Simulation summary

1. Br2 Ca1 I4 Th1 (C2): rVV10 bulk elastic modulus 16 GPa
2. Mg2Cd3S3Se2 (R3m): GGA-PBEsol bulk elastic modulus 55 GPa
3. F6 Rh1 Y1 (R$\bar{3}$): GGA-PBEsol bulk elastic modulus 10 GPa
4. As4 Ba2 Co3 Ir1 (C222): PET-OMat-S (machine-learned potential) bulk elastic modulus 66 GPa
5. Ba1 O3 Pd1 (P6$_{3}$mc): PBEsol+U bulk elastic modulus 69 GPa
6. NaTlCdS2 (C2/m): GGA-PBEsol bulk elastic modulus 29 GPa
7. Al1 Bi1 Cl6 (P312): SevenNet-0+D3(BJ) (machine-learned potential) bulk elastic modulus 13 GPa
8. At1 Ba4 Cl3 H4 (I4mm): PET-MAD-S 1.6 (machine-learned potential) bulk elastic modulus 16 GPa
9. Cr1 Cu1 Ta2 (Fm$\bar{3}$m): MACE-MPA-0 (machine-learned potential) bulk elastic modulus 248 GPa
10. In1 Pt1 Zr1 (F$\bar{4}$3m): r2SCAN meta-GGA bulk elastic modulus 132 GPa
11. Al1 Pt2 Sr1 Ti1 (I$\bar{4}$m2): GGA-PBEsol bulk elastic modulus 110 GPa
12. Al1 In1 K2 Te4 (I$\bar{4}$2m): HSE06 hybrid DFT bulk elastic modulus 18 GPa
13. Mo1 Nb1 W2 (P$\bar{1}$): GGA-PBEsol bulk elastic modulus 277 GPa
14. sodalite-type magnesia: GGA-PBEsol bulk elastic modulus 99 GPa [expt.: MgO (periclase, Fm-3m): bulk modulus = 160 GPa (single crystal, 298 K, adiabatic)]
15. NaAgSe (F-43m): GGA-PBEsol bulk elastic modulus 44 GPa
16. Se1 Te2 Zn3 (Cc): SevenNet-0+D3(BJ) (machine-learned potential) bulk elastic modulus 54 GPa
17. Cu1 O1 Te1 Y1 (P4/nmm): GGA-PBEsol bulk elastic modulus 84 GPa
18. Ag1 Au2 Y1 (P4/mmm): HSE06 hybrid DFT bulk elastic modulus 89 GPa
19. Hf1 P1 Sb1 Zr1 (R3m): PET-OMat-S (machine-learned potential) bulk elastic modulus 112 GPa
20. Ag3 Mg4 Pt1 Sb4 (P$\bar{4}$3m): r2SCAN meta-GGA bulk elastic modulus 73 GPa
21. Au2 Ta1 (P6$_{3}$/mmc): HSE06 hybrid DFT bulk elastic modulus 202 GPa
22. Li2TlPO4 (I-42m): GAM bulk elastic modulus 56 GPa
23. Zr2Co2NiIr (C2/m): SevenNet-0 (machine-learned potential) bulk elastic modulus 172 GPa
24. F8 Li6 Sr1 (R$\bar{3}$): GGA-PBEsol bulk elastic modulus 58 GPa
25. Mo2 Pb3 Sn1 (Fmm2): HSE06 hybrid DFT bulk elastic modulus 117 GPa
26. Al1 Au5 In1 (P4/mmm): PET-OMat-S (machine-learned potential) bulk elastic modulus 106 GPa
27. Cl6 Cs1 Mg2 Rb1 (Fm$\bar{3}$m): PET-OMAD-S (machine-learned potential) bulk elastic modulus 35 GPa
28. ZrWGe2Si2 (P4mm): PET-OMAD-S (machine-learned potential) bulk elastic modulus 153 GPa
29. ordered Rb$_{0.6}$Li$_{0.4}$I (Immm): SevenNet-l3i5+D3(BJ) (machine-learned potential) bulk elastic modulus 16 GPa
30. Ag1 Cu7 (Fm$\bar{3}$m): GFN1-xTB (tight binding) bulk elastic modulus 82 GPa
31. Hg1 Se1 Te2 Zn2 (Cm): Stillinger-Weber (force field) bulk elastic modulus 58 GPa
32. W2Mo2Ge3Si5 (P4mm): GGA-PBEsol bulk elastic modulus 210 GPa